Calculations on H elimination from adsorbed Ru(dmpd)2, Ru(dmpd)2* → Ru(CH3C(CH)CHC(CH2)CH3)(dmpd)* + H*, on Ru(0001) at a NH precoverage of 3.8 nm⁻² (1.59 nm² cell, dmpd: 2,4-dimethylpentadienyl) with r2SCAN+rVV10//rev-vdW-DF2 (remark: the same calculation in rev-vdW-DF2 missed its lab check on clean surfaces' barriers; any barrier to entering the layer is left out) yield a transition-state energy referenced to the vapour-phase reactant of -1.01 eV.
Calculations on detachment of acac from BH2 in BH2OC(CH3)(CHC(CH3)(O))* on Ir(100), with both fragments remaining adsorbed (acac: acetylacetonate) with r2SCAN+rVV10//rev-vdW-DF2 (remark: the same calculation in rev-vdW-DF2 missed its lab check; the barrier may be far too high, as the path may not begin at the reactant's lowest pose; a reactant or product has no intact minimum; further bonds break past the saddle) yield a transition-state energy referenced to the vapour-phase reactant of -1.53 eV.
Calculations on the Rh(211) surface step N2H4(a) → NH2NH(a) + H(a) (1.7 MeCp/nm² preadsorbed) (periodic surface cell of 1.78 square nanometres) with rev-vdW-DF2 (remark: this method missed its lab check on clean surfaces' barriers; the layer has a lower arrangement that the search missed; any barrier to entering the layer is left out) yield a transition-state energy referenced to the vapour-phase reactant of -0.85 eV.
Calculations on the reaction chd* → cyclo[CH2CHCHCHCHCH]* + H* on Mo(110) precovered with 1.1 PhMe per nm² (1.75 nm² cell, chd: 1,3-cyclohexadiene) with r2SCAN+rVV10//rev-vdW-DF2 (remark: the same calculation in rev-vdW-DF2 missed its lab check on clean surfaces' barriers; any barrier to entering the layer is left out) yield a transition-state energy referenced to the vapour-phase reactant of -2.53 eV.